Simulation summary

With PBEsol, we obtain for sodium hexafluorobismuthate in Fm-3m an average electronic part of the relative permittivity of 1.897, an isotropically averaged refractive index n(λ → ∞) of 1.377 and a birefringence (n<sub>e</sub> − n<sub>o</sub>) of 0.000.
Calculations on FeYAsS in P4/nmm (spins ferromagnetic) with SCAN yield a density of states N(E) averaged over approximately E<sub>F</sub> ± 0.4 eV of 0.327 states/eV per atom, a spin polarization around the Fermi energy of -13.18 % and a largest local magnetic moment (spin contribution) of 2.371 Bohr magnetons.
Calculations on a free-standing 2D crystal of SbInSe<sub>2</sub>Te (+1% biaxial strain in its plane) with PBEsol yield a calculated E<sub>g</sub>^dir of 0.155 eV.
With PBEsol, we obtain for Ba<sub>8</sub>Sb<sub>4</sub>OH<sub>2</sub> in I4/mmm (+2.4% biaxial strain in the (001) plane) a CBM effective mass of 0.18 m_e.
Calculations on ordered In<sub>0.5</sub>Ga<sub>0.5</sub>P<sub>0.5</sub>As<sub>0.5</sub> in Pmm2 (-1.5% biaxial strain in the (001) plane) with PBE yield a length of lattice vector a of 4.050 angstrom, a lattice parameter b of 4.076 angstrom, a c-axis lattice parameter of 5.962 angstrom, a theoretical density of 4.901 g/cm3, a mean nearest-neighbor separation of 2.471 angstrom and a shortest In–neighbor distance in the first coordination shell of 2.561 angstrom.
Calculations on Nb<sub>2</sub>CAl in P6<sub>3</sub>/mmc (on the lattice of Nb2CSn) with r2SCAN yield a density of states N(E) averaged over approximately E<sub>F</sub> ± 0.2 eV of 0.461 states/eV per atom.
With PBEsol, we obtain for ordered Hg<sub>0.5</sub>Zn<sub>0.5</sub>Te in P3m1 a wavenumber of the lowest-lying optical phonon at the Brillouin zone centre (negative if imaginary) of 23.15 1/cm.
Calculations on HgZn2Sn3P6 in P-4m2 (-1.5% biaxial strain in the (001) plane) with HSE06 yield a calculated E<sub>g</sub>^dir of 0.832 eV.
Calculations on Pb<sub>2</sub>HgH<sub>6</sub> in I4/mmm with PBEsol yield a cell volume per atom of 12.0 A^3/atom.
With PBEsol, we obtain for Pb<sub>3</sub>S<sub>2</sub>Se in P-3m1 a compression modulus of 58 GPa.
Calculations on W3N8 in Cmmm (-1% biaxial strain in the (100) plane) with rev-vdW-DF2 yield a cell volume per atom of 11.9 A^3/atom.
Calculations on WMoO6 in Fm-3m (+2% biaxial strain in the (001) plane) with PW91 yield a strain-induced change in total energy of 16.81 meV atom⁻¹ and an average in-plane stress (tensile positive) of 10.44 GPa.
Calculations on Ge<sub>7</sub>C in P-43m (-1.5% biaxial strain in the (001) plane) with PBE yield a calculated band gap of 0.00 eV.
Calculations on Ru<sub>5</sub>Rh in Pmm2 with r2SCAN yield a cell volume per atom of 13.5 A^3/atom.
Calculations on SnGeTe2 in Cm (+3.6% shear strain between [001] and [010]) with PBEsol yield a strain-induced change in total energy of 4.293 meV atom⁻¹ and a tangential stress of 1.332 GPa.
Calculations on BAlNP in R3m (+1% biaxial strain in the (0001) plane) with PBEsol yield a wavenumber of the lowest-lying optical phonon at the Brillouin zone centre (negative if imaginary) of 194.4 1/cm and an average electronic part of the relative permittivity of 7.307.